First-principles data

When interstitial iron diffusion in WN (space group Pm-3m) is calculated with RPBE on r2SCAN geometries (remark: not checked against measurements; a lower path may be missing), the activation energy for migration in three dimensions is 6.31 eV and the highest saddle-point energy along the Fe diffusion path relative to bulk Fe is 7.08 eV.

We ran rev-vdW-DF2 on the dissociation of SiH2I2* into SiH2I* and I* on the Si-terminated C54 TiSi2(111) surface precovered with 17.6 Ti atoms/nm² (1.36 nm² of surface per periodic cell) (remark: this method missed its lab check on clean surfaces' barriers; no saddle, as the path falls straight to the products; a reactant or product has no intact minimum; further bonds break past the saddle) and found that its highest energy on the proposed pathway, relative to the vapor-phase reactant is -1.02 eV.

We ran DD-PBE0 on HSE06 geometries on the Ga_Si-Li_i associate in quartz (SiO2) (space group P3221) (charge -1, spin 1/2, about C1 symmetry, nucleus: Si with 4 O at 1.58 to 1.64 Å, 3.39 Å from the atom with the most spin) (remark: this charge is never the stable one; the isotropic part lacks core polarization) and found that its isotropic HFCC of ²⁹Si is -12.0 MHz and its anisotropic ²⁹Si hyperfine constant b (A∥ = a + 2b) is -0.55 MHz.

We ran DD-PBE0 on r2SCAN geometries on an extra Mn atom in porous OSG (SiCOH) with CH3:Si = 2:3 (q = +1, EF = Eg/2 above the VBM, average of the lowest-energy sites of all cells) (remark: not checked against measurements; the glass is a bond-switching model) and found that its solution energy relative to an isolated Mn atom is -1.45 eV.